First-principles data

A neutral Se antisite on the S site (site 4 of 6) in MgZn6S6Se in R3m (42-atom cell) was studied in r²SCAN, where its average outward relaxation of the first-neighbor shell around the defect equals 0.086 Å and its maximum displacement of a host atom from its unrelaxed position equals 0.101 Å.

Within r²SCAN, a neutral Pd vacancy (site 2 of 3) in Ba2LaPd4Sn3 in P-4m2 (30-atom cell) is found to have an average outward relaxation of the first-neighbor shell around the defect of -0.008 Å and a maximum displacement of a host atom from its unrelaxed position of 0.107 Å.

A neutral Nb vacancy in NbWMo2Si8 in P4/mmm (48-atom cell) was studied in r²SCAN, where its average outward relaxation of the first-neighbor shell around the defect equals -0.036 Å and its maximum displacement of a host atom from its unrelaxed position equals 0.060 Å.

A neutral vacant Cu site (site 2 of 2) in Ti4AgCu3Al4 in Amm2 (36-atom cell) was studied in r²SCAN, where its average outward relaxation of the first-neighbor shell around the defect equals -0.016 Å and its maximum displacement of a host atom from its unrelaxed position equals 0.163 Å.

A neutral Mg vacancy (site 2 of 5) in Mg14AgIn in P4/mmm (32-atom cell) was studied in r²SCAN, where its average outward relaxation of the first-neighbor shell around the defect equals -0.004 Å and its maximum displacement of a host atom from its unrelaxed position equals 0.056 Å.

A neutral Al antisite on the Ga site in GaAl5 in P-3m1 (24-atom cell) was studied in r²SCAN, where its average outward relaxation of the first-neighbor shell around the defect equals -0.004 Å and its maximum displacement of a host atom from its unrelaxed position equals 0.009 Å.

Within r²SCAN, a neutral Ti-on-Zn antisite in Ti4Zn in I4/mmm (25-atom cell) is found to have an average outward relaxation of the first-neighbor shell around the defect of 0.007 Å and a maximum displacement of a host atom from its unrelaxed position of 0.054 Å.

Within r²SCAN, a neutral Cu vacancy in Pd2CuIn in P4/mmm (32-atom cell) is found to have an average outward relaxation of the first-neighbor shell around the defect of -0.007 Å and a maximum displacement of a host atom from its unrelaxed position of 0.078 Å.

Within r²SCAN, a neutral Ga vacancy (site 1 of 3) in Sr2ZnGa4Al3 in P-4m2 (30-atom cell) is found to have an average outward relaxation of the first-neighbor shell around the defect of -0.100 Å and a maximum displacement of a host atom from its unrelaxed position of 0.107 Å.

A neutral Ti antisite on the Zn site in TiPd3Zn2 in P4/mmm (24-atom cell) was studied in r²SCAN, where its average outward relaxation of the first-neighbor shell around the defect equals 0.004 Å and its maximum displacement of a host atom from its unrelaxed position equals 0.064 Å.

Within GGA-PBEsol, a neutral vacant Np site (site 1 of 2) in NpPt3 in P6_3/mmc (32-atom cell) is found to have an average outward relaxation of the first-neighbor shell around the defect of -0.035 Å and a maximum displacement of a host atom from its unrelaxed position of 0.133 Å.

A neutral Fe antisite on the Pd site in Fe6PtPd in P4/mmm (32-atom cell) was studied in GGA-PBEsol, where its average outward relaxation of the first-neighbor shell around the defect equals -0.038 Å and its maximum displacement of a host atom from its unrelaxed position equals 0.043 Å.

Within r²SCAN, a neutral Y-on-Mg antisite in MgY2Pd3Al4 in P-4m2 (40-atom cell) is found to have an average outward relaxation of the first-neighbor shell around the defect of 0.110 Å and a maximum displacement of a host atom from its unrelaxed position of 0.180 Å.

Within r²SCAN+rVV10, a neutral S vacancy (site 3 of 3) in W3MoS6Se2 in P-6m2 (36-atom cell) is found to have an average outward relaxation of the first-neighbor shell around the defect of 0.003 Å and a maximum displacement of a host atom from its unrelaxed position of 0.090 Å.

A neutral vacant Mg site in MgRh2Si in Cmcm (24-atom cell) was studied in r²SCAN, where its average outward relaxation of the first-neighbor shell around the defect equals -0.020 Å and its maximum displacement of a host atom from its unrelaxed position equals 0.092 Å.

A neutral vacant Cd site in MgCdZn2Te4 in I-4 (40-atom cell) was studied in r²SCAN, where its average outward relaxation of the first-neighbor shell around the defect equals -0.204 Å and its maximum displacement of a host atom from its unrelaxed position equals 0.212 Å.

Within r²SCAN, a neutral Hf-on-Pd antisite in ScHfIrPd in F-43m (32-atom cell) is found to have an average outward relaxation of the first-neighbor shell around the defect of 0.045 Å and a maximum displacement of a host atom from its unrelaxed position of 0.050 Å.

Within r²SCAN, a neutral N vacancy (site 1 of 2) in Hf8C3N3S2 in P-3m1 (48-atom cell) is found to have an average outward relaxation of the first-neighbor shell around the defect of 0.012 Å and a maximum displacement of a host atom from its unrelaxed position of 0.052 Å.

A neutral Rh-on-Ga antisite (5-fold site) in LaRhGa3 in I4mm (25-atom cell) was studied in r²SCAN, where its average outward relaxation of the first-neighbor shell around the defect equals -0.001 Å and its maximum displacement of a host atom from its unrelaxed position equals 0.143 Å.

Within r²SCAN, a neutral vacant Pt site (next to 8 Pt, 2 Sb and 2 Zn) in Pt6ZnSb in P4/mmm (32-atom cell) is found to have an average outward relaxation of the first-neighbor shell around the defect of -0.063 Å and a maximum displacement of a host atom from its unrelaxed position of 0.222 Å.

Within GGA-PBEsol, a neutral O vacancy (site 2 of 3) in MgNi2O4 in C2/m (28-atom cell) is found to have an average outward relaxation of the first-neighbor shell around the defect of 0.043 Å and a maximum displacement of a host atom from its unrelaxed position of 0.261 Å.

A neutral In vacancy (site 5 of 6) in In6AlP4As3 in Cm (42-atom cell) was studied in r²SCAN, where its average outward relaxation of the first-neighbor shell around the defect equals -0.235 Å and its maximum displacement of a host atom from its unrelaxed position equals 0.343 Å.

Within r²SCAN, a neutral In antisite on the Al site in In5Al2As7 in I-4m2 (28-atom cell) is found to have an average outward relaxation of the first-neighbor shell around the defect of 0.140 Å and a maximum displacement of a host atom from its unrelaxed position of 0.144 Å.

A neutral P vacancy in AcZn2PN4 in I-42m (32-atom cell) was studied in r²SCAN, where its average outward relaxation of the first-neighbor shell around the defect equals 0.328 Å and its maximum displacement of a host atom from its unrelaxed position equals 0.348 Å.

Within r²SCAN, a neutral Mg antisite on the Ba site in BaMg2Ag4Zn in R-3m (32-atom cell) is found to have an average outward relaxation of the first-neighbor shell around the defect of -0.043 Å and a maximum displacement of a host atom from its unrelaxed position of 0.122 Å.

Within r²SCAN+D3(BJ), a neutral Te antisite on the Ta site in ZrTaSeTe3 in P3m1 (24-atom cell) is found to have an average outward relaxation of the first-neighbor shell around the defect of 0.104 Å and a maximum displacement of a host atom from its unrelaxed position of 0.288 Å.

Within r²SCAN, a neutral vacant Al site (site 2 of 2) in GaAl3N4 in P-4m2 (32-atom cell) is found to have an average outward relaxation of the first-neighbor shell around the defect of 0.505 Å and a maximum displacement of a host atom from its unrelaxed position of 0.790 Å.

Within r²SCAN, a neutral vacant In site (site 1 of 5) in In5GaAs4Sb2 in Pmm2 (24-atom cell) is found to have an average outward relaxation of the first-neighbor shell around the defect of -0.158 Å and a maximum displacement of a host atom from its unrelaxed position of 0.243 Å.

Within HSE, a neutral Zn antisite on the Cd site (next to 4 S) in Cd2Zn4S5Se in Cm (36-atom cell) is found to have an average outward relaxation of the first-neighbor shell around the defect of -0.148 Å and a maximum displacement of a host atom from its unrelaxed position of 0.155 Å.

A neutral Nb vacancy in YNbAsO in P4/nmm (32-atom cell) was studied in r²SCAN, where its average outward relaxation of the first-neighbor shell around the defect equals -0.084 Å and its maximum displacement of a host atom from its unrelaxed position equals 0.175 Å.

Within r²SCAN, a neutral Pd antisite on the Sn site in Pd6Sn2Te in P-62m (27-atom cell) is found to have an average outward relaxation of the first-neighbor shell around the defect of -0.011 Å and a maximum displacement of a host atom from its unrelaxed position of 0.341 Å.

Within r²SCAN, a neutral vacant Sr site in SrIr2B2 in Fddd (30-atom cell) is found to have an average outward relaxation of the first-neighbor shell around the defect of -0.005 Å and a maximum displacement of a host atom from its unrelaxed position of 0.048 Å.